Cu3O3F (P-1, no. 2)
functional: hybrid DFT (HSE06)
calculated direct gap E_g^dir: 1.47 eV

Cs2MgGeTe4 (I-42m, no. 121)
functional: r2SCAN+rVV10
calculated direct gap E_g^dir: 1.43 eV
calculated band gap in the presence of spin-orbit coupling: 0.91 eV

RbDy2CuSe4 (Cmcm)
functional: hybrid DFT (HSE06)
remark: 4f levels left out
calculated direct gap E_g^dir: 1.91 eV

NaCl-type barium monoxide
functional: hybrid DFT (HSE06)
calculated direct gap E_g^dir: 3.32 eV
calculated band gap in the presence of spin-orbit coupling: 3.28 eV
experiment: smallest direct gap 3.98 eV (NaCl type, single crystal, 2 K, direct gap at X point), band gap 4.0 eV (rocksalt)